1. amorphous InGaZnO4 with a low mass density of 4.75 g cm⁻³, In atom (bonded to 5 O; to 6 O without the defect; 3.03 Å from the defect) at an O vacancy (charge +2; the missing O was bonded to 3 In and 1 Ga; nearest metals In at 2.4 Å, In at 2.6 Å, Ga at 2.7 Å, In at 3.0 Å and Zn at 3.6 Å): HSE06 on r2SCAN geometries (remark: such values missed their lab check, which had only other elements; a learned potential made the glass; the structure isn't a minimum in HSE06; includes a lasting rearrangement of the glass) quadrupole coupling constant C_Q of ¹¹⁵In 395 MHz